We ran HSE on PtNi2Al in I-4m2 (remark: doubtful) and found that its cell volume per atom is 13 Å^3/atom.